1. Mn3Ga2O8 [C2/m], temperature: 300: Boltzmann equation in the hybrid HSE06 mean fractional phonon linewidth ⟨Γ/ω⟩ at room temperature from HSE06 1.0 %, fractional contribution of the wave-like channel to κ_ph at room temperature (BTE, HSE06 force constants) 1.67 %
2. cubic Y₂Mn₂O₇ [Fd3̄m, No. 227], temperature: 300, mass of: Y, mass: 175.0: Boltzmann equation in r2SCAN, with Y's mass set to 175 (remark: without scattering by spins) phonon thermal conductivity along the b axis at room temperature from r²SCAN Boltzmann transport calculations with the mass of one atomic species modified 5.60 W/m·K, phonon thermal conductivity in the c direction at room temperature from the BTE with r2SCAN force constants and one element assigned a different mass 5.60 W/m·K